formula	system	functional	remark	ΔEr averaged over coverage from 0 to this value [eV]	avg. reaction energy, initial coverage 4.4 nm⁻², final coverage as stated [eV]
GaAs(110) + 5.9 Br/nm² (adsorbed on the bare surface)	reaction 1/2 Br2(g) → Br(surface), periodic surface cell, 1.35 nm² in area	RPBE//r2SCAN+rVV10	r2SCAN+rVV10 missed its lab check on metals; a rebuilt layer, which a real surface needn't reach	-1.20	-1.38